Simulation summary

V4CoSe8 (C2/m) was studied in HSE (remark: doubtful: it includes the strain energy of another functional's geometry), where its formation energy equals -0.94 eV per atom.